{"compound": "hexagonal LaTiSn3", "space_group": "P63/mmc, no. 194", "method": "r2SCAN meta-GGA", "interband ε2 (3 eV)": 16, "interband ε2 (5 eV)": 10}
{"compound": "triclinic Ca(OH)Cl·4H2O", "space_group": "P-1, no. 2", "method": "r2SCAN+rVV10", "hole mass (at 12° from the normal to the ab plane) [m_e]": 2.1, "hole mass (at 12° from a) [m_e]": 24}
{"compound": "tetragonal PrRh2Si2", "space_group": "I4/mmm, no. 139", "method": "r2SCAN meta-GGA", "mean Bader basin volume (Pr) [Å³]": 18.9, "mean Bader basin volume (Rh) [Å³]": 18.8, "mean Bader basin volume (Si) [Å³]": 14.7}
{"compound": "hydroboracite (CaMgB6O8(OH)6·3H2O)", "method": "r2SCAN meta-GGA", "formation energy [eV per atom]": -1.96}
{"compound": "monoclinic Hf2Ta3Si4", "space_group": "P21/c, no. 14", "method": "r2SCAN meta-GGA", "electrons per atom (filled shells, Hf 5d)": 3.2, "band centre from the Fermi level (filled shells, Hf 5d) [eV]": -3.08, "electrons per atom (filled shells, Ta 5d)": 4.3, "band centre from the Fermi level (filled shells, Ta 5d) [eV]": -3.16, "electrons per atom (filled shells, Si 3p)": 2.9, "band centre from the Fermi level (filled shells, Si 3p) [eV]": -4.32}
{"compound": "hexagonal Mg5Au3", "space_group": "P63/mcm, no. 193", "method": "r2SCAN meta-GGA", "mean Bader basin volume (Mg) [Å³]": 6.8, "mean Bader basin volume (Au) [Å³]": 39.8}
{"compound": "Eu2GeMoO8", "space_group": "I-4", "method": "r2SCAN meta-GGA", "electrons per atom (filled shells, Ge 4p)": 1.0, "band centre from the valence band top (filled shells, Ge 4p) [eV]": -3.51, "electrons per atom (filled shells, Mo 4d)": 3.3, "band centre from the valence band top (filled shells, Mo 4d) [eV]": -5.03, "electrons per atom (filled shells, O 2p)": 4.8, "band centre from the valence band top (filled shells, O 2p) [eV]": -2.56}
{"compound": "orthorhombic Hf2CuN", "space_group": "Cmcm, no. 63", "method": "r2SCAN meta-GGA", "colour CIELAB (L*)": 78, "colour CIELAB (a*)": 4, "colour CIELAB (b*)": 5, "colour CIELAB (C*)": 6}
{"compound": "orthorhombic Cs2Cu2HfSe4", "space_group": "C222, no. 21", "method": "r2SCAN+rVV10", "distance to the next valence band [eV]": 0.02}
{"compound": "tetragonal Y2MgRh4Si3", "space_group": "P-4m2, no. 115", "method": "r2SCAN meta-GGA", "resistivity times mean free path along worst axis [×10⁻¹⁶ Ω m²]": 21.3}
{"compound": "beta-PdCu", "method": "r2SCAN meta-GGA", "electrons per atom (filled shells, Pd 4d)": 9.5, "band centre from the Fermi level (filled shells, Pd 4d) [eV]": -2.37, "electrons per atom (filled shells, Cu 3d)": 9.8, "band centre from the Fermi level (filled shells, Cu 3d) [eV]": -1.94}
{"compound": "InUCl5", "space_group": "C2/c", "method": "r2SCAN+U", "distance to the next valence band of its spin [eV]": 0.06}
{"compound": "trigonal LiTlSnBr6", "space_group": "P-31c, no. 163", "method": "r2SCAN+rVV10", "mean Bader basin volume (Li) [Å³]": 3.8, "mean Bader basin volume (Tl) [Å³]": 32.5, "mean Bader basin volume (Sn) [Å³]": 14.8, "mean Bader basin volume (Br) [Å³]": 39.0}
{"compound": "arsenopyrite (iron arsenic sulfide)", "method": "r2SCAN meta-GGA", "electrons per atom (filled shells, Fe 3d)": 7.0, "band centre from the valence band top (filled shells, Fe 3d) [eV]": -1.46, "electrons per atom (filled shells, As 4s)": 1.7, "band centre from the valence band top (filled shells, As 4s) [eV]": -10.53, "electrons per atom (filled shells, As 4p)": 3.3, "band centre from the valence band top (filled shells, As 4p) [eV]": -3.33}
{"compound": "La2CCl", "space_group": "R-3m", "method": "r2SCAN meta-GGA", "bulk modulus [GPa]": 68}
{"compound": "orthorhombic SrGaH5", "space_group": "Pnma, no. 62", "method": "r2SCAN meta-GGA", "electron mass (along b) [m_e]": 0.50, "electron mass (along c) [m_e]": 0.56, "electron mass (along a) [m_e]": 3.7}
{"compound": "monoclinic LaIr3P2", "space_group": "C2/m, no. 12", "method": "r2SCAN meta-GGA", "density [g/cm³]": 13.1}
{"compound": "orthorhombic Sc12Ni5Al", "space_group": "Immm, no. 71", "method": "r2SCAN meta-GGA", "electrons per atom (filled shells, Sc 3d)": 1.9, "band centre from the Fermi level (filled shells, Sc 3d) [eV]": -1.47, "electrons per atom (filled shells, Ni 3d)": 8.9, "band centre from the Fermi level (filled shells, Ni 3d) [eV]": -2.31, "electrons per atom (filled shells, Al 3p)": 3.0, "band centre from the Fermi level (filled shells, Al 3p) [eV]": -1.74}
{"compound": "monoclinic SmMoO4", "space_group": "C2/c, no. 15", "method": "r2SCAN+U", "electron mass (at 17° from the normal to the ab plane) [m_e]": 0.80, "electron mass (along b) [m_e]": 1.3, "electron mass (at 17° from a) [m_e]": 2.1}
{"compound": "BiRhTiO6", "space_group": "P312", "method": "r2SCAN meta-GGA", "field gradient Vzz (Bi) [×10²¹ V/m²]": -7.83, "field gradient's asymmetry (Bi)": 0.00, "quadrupole coupling size (Bi) [MHz]": 79.9, "highest NQR line (Bi) [MHz]": 13.3, "field gradient Vzz (Rh) [×10²¹ V/m²]": -1.80, "field gradient's asymmetry (Rh)": 0.00}
{"compound": "monoclinic CsIn4Cl5", "space_group": "C2/m, no. 12", "method": "r2SCAN+rVV10", "mean electron effective mass [electron masses]": 0.77}
{"compound": "trigonal CuAsSe", "space_group": "P-3m1, no. 164", "method": "r2SCAN meta-GGA", "permittivity at 633 nm (ε1)": 2.4, "permittivity at 633 nm (ε2)": 10}
{"compound": "monoclinic Y2In3PuTe6", "space_group": "C2/m, no. 12", "method": "r2SCAN+rVV10", "electron density of states mass [m_e]": 10, "effective density of conduction states at 300 K [per cm³]": 8.5e+20, "distance to the next conduction band of its spin [eV]": 0.00, "hole mass [m_e]": 0.85, "hole density of states mass [m_e]": 1.2, "effective density of valence states at 300 K [per cm³]": 3.4e+19}
{"compound": "tetragonal RbPb2Ta3O10", "space_group": "P4/mmm, no. 123", "method": "r2SCAN + SOC", "valence spin splitting [meV]": 0.00, "valence spin splitting coefficient α [eV Å]": 0.00, "conduction spin splitting [meV]": 0.00, "conduction spin splitting coefficient α [eV Å]": 0.00}
{"compound": "tetragonal Y2Rh5Zn2Sb", "space_group": "P4/mbm, no. 127", "method": "r2SCAN meta-GGA", "width of hyperbolic range [eV]": 0.00, "mean interband ε2 from 800 to 2500 nm": 36}
{"compound": "hexagonal RuZn2Si", "space_group": "P63/mmc, no. 194", "method": "r2SCAN meta-GGA", "bulk modulus [GPa]": 148}
{"compound": "Li2AcRhH8", "space_group": "P-3m1", "method": "HSE06 hybrid DFT", "computed band gap [eV]": 2.90}
{"compound": "tetragonal CmMnPO", "space_group": "P4/nmm, no. 129", "method": "r2SCAN meta-GGA", "computed band gap [eV]": 0.71}
{"compound": "CoAuSe2", "space_group": "P63/mmc", "method": "r2SCAN meta-GGA", "mean Bader charge (Co) [e]": 0.61, "mean Bader charge (Au) [e]": 0.04, "mean Bader charge (Se) [e]": -0.33}
{"compound": "hexagonal Y2ScMg6", "space_group": "P6/mmm, no. 191", "method": "r2SCAN meta-GGA", "absorption of a small sphere in water (400 to 700 nm) [μm²/μm³]": 25, "absorption of a small sphere in water (700 to 1350 nm) [μm²/μm³]": 5.7}
{"compound": "tetragonal La2Au4ZnGa3", "space_group": "P-4m2, no. 115", "method": "r2SCAN meta-GGA", "elastic constant (C11) [GPa]": 150, "elastic constant (C12) [GPa]": 59.2, "elastic constant (C13) [GPa]": 89.1, "elastic constant (C33) [GPa]": 137, "elastic constant (C44) [GPa]": 37.0, "elastic constant (C66) [GPa]": 17.7}
{"compound": "monoclinic CsYPtTe3", "space_group": "P21/m, no. 11", "method": "r2SCAN+rVV10", "field gradient Vzz (Cs) [×10²¹ V/m²]": -3.33, "field gradient's asymmetry (Cs)": 0.50, "quadrupole coupling size (Cs) [MHz]": 0.276, "highest NQR line (Cs) [MHz]": 0.058, "field gradient Vzz (Y) [×10²¹ V/m²]": -4.30, "field gradient's asymmetry (Y)": 0.41}